self-trapped holes (a peroxide at charge +2) in amorphous In-Zn oxide (In:Zn = 1:2)
functional: HSE06 (relaxed in HSE06)
remark: a learned potential made the glass; not checked against measurements, and a related check on crystals missed
standard deviation over sites at the top of the valence band of the effective correlation energy U: 0.23 eV

pristine iridium (111) substrate, surface Ir atom (bonded to 9 Ir, and to Cl and Mo of the adsorbate; 0.1 Å above the adsorbate-free surface's top heavy atom) beside intact adsorbed MoOCl4, adsorbed at a surface density of 0.98 × 10¹⁴ per cm²
functional: PBEsol ΔSCF on r2SCAN+rVV10 geometries
remark: its lab check passed, but had no case like this; partly dissociated, with a bond stretched by over 18%; at best metastable, as a reacted form is lower
core-level Ir 4f7/2 binding energy (from the Fermi level, calibrated to one measured line): 60.60 eV
core-level Ir 4f7/2 binding-energy shift (relative to the substrate's own line): -0.21 eV

InGaZnO4 (space group P2/m), point defect Rh_Ga, cation-ordered structure, total magnetic moment 0 μB for q = +2 and 1 μB for q = +1
functional: HSE06 + one-dimensional multiphonon theory
remark: such values missed their lab check badly, and real capture can be far faster
direct multiphonon capture cross-section at 300 K (hole capture at charge +1): 3e-19 cm²
direct multiphonon capture cross-section at 150 K (hole capture at charge +1): 2.1e-20 cm²
direct multiphonon capture cross-section at 450 K (hole capture at charge +1): 1e-18 cm²
direct multiphonon capture coefficient at 300 K (hole capture at charge +1): 2.4e-12 cm³/s
activation energy of the capture cross-section near 300 K (hole capture at charge +1): 0.09 eV

zinc-blende GeSi (space group F-43m), interstitial Cu, ordered model, charge +1, no free-carrier scattering
functional: PBEsol (partly with r2SCAN force constants) + T-matrix and Boltzmann transport
remark: the same calculation in r2SCAN missed its lab check on dopants that give free carriers; the real, disordered material conducts heat much less well
threshold defect concentration (lowering the lattice thermal conductivity at 300 K by 10%): 1e+18 cm⁻³
threshold defect concentration (lowering the lattice thermal conductivity at 300 K by 50%): 4.8e+19 cm⁻³

the gas-phase reaction NiF2 + NH3 → NiF(NH2) + HF
functional: ωB97M(2)//PBE0-D3(BJ)
remark: not checked against measurements
reaction enthalpy at 298 K: 29.2 kJ/mol

metal-insulator-metal structure with Ru(0001) electrodes and an amorphous HfO2 dielectric, model's 45 Ru atoms bonded to twelve Ru in the electrode in a stack
functional: PBEsol on r2SCAN geometries
remark: atoms' shifts narrowly missed their lab check; one small model of the interface; the stack has a lower, rebuilt form
mean initial-state Ru 3d binding-energy shift (relative to the mean line inside the electrode): 0.06 eV
lowest initial-state Ru 3d binding-energy shift (relative to the mean line inside the electrode): -0.04 eV
highest initial-state Ru 3d binding-energy shift (relative to the mean line inside the electrode): 0.20 eV

gas-phase ligand exchange Si(CH3)3(N(CH3)2) + Zn(C2H5)2 → Si(CH2CH3)(CH3)3 + Zn(N(CH3)2)(C2H5)
functional: ωB97M-V//ωB97X-D3(BJ)
Eckart tunneling factor at the highest transition state (100 °C): 1
Eckart tunneling factor at the highest transition state (200 °C): 1
Eckart tunneling factor at the highest transition state (300 °C): 1
Eckart tunneling factor at the highest transition state (400 °C): 1

amorphous InGaZnO_x (In/Ga/Zn molar ratio 5/1/3), Zn atom (bonded to 4 O at 1.92 to 1.99 Å), defect-free quenched configuration #4
functional: r2SCAN with semicore states
remark: such values missed their lab check; a learned potential made the glass
quadrupole coupling C_Q of ⁶⁷Zn: 17.2 MHz

alpha-Al2O3 (space group R-3c), point defect V_Al, charge -1, spin 1, about C1 symmetry, nucleus: Al with 6 O at 1.76 to 2.08 Å, 1.94 Å from the atom with the most spin, mean of 2 alike
functional: r2SCAN on HSE06 geometries
remark: the isotropic part lacks core polarization
isotropic ²⁷Al hyperfine coupling a: -7.54 MHz
axial ²⁷Al hyperfine coupling b (A∥ = a + 2b): 0.53 MHz

atomic H adsorbed on TiN(111), with a full layer of O in the places of the next N, and H on one O in three, coverage 1.08 per nm²
functional: r2SCAN+rVV10
remark: an idealized termination; at best metastable, as a reacted form is lower in r2SCAN+rVV10
shortest bond from adsorbate H to surface O: 0.96 Å

Y3PbC (space group Pm-3m), r2SCAN-optimized geometry
functional: PBEsol + Boltzmann transport with a constant mean free path
remark: the same calculation in r2SCAN missed its lab check
ordinary weak-field Hall coefficient at 295 K (negative if electron-like): -7.80 ×10⁻¹⁰ m³/C

SiO2 on the polar faces of 4H-SiC (model 4), C atom (bonded to 1 F at 1.39 Å and 3 C at 1.63 Å; bonded to the added F; 0.9 Å into the 4H-SiC from the interface at the Si face (0001) of 4H-SiC) at a C dangling bond (backed by three C, a C on a Si site of the top layer) with added F (charge 0; 0.2 Å into the 4H-SiC from the interface at the Si face (0001) of 4H-SiC) in a stack
functional: hybrid DFT (HSE06)
remark: one small model of the interface
intrinsic-atomic-orbital (IAO) charge of C (ground state): 0.36 e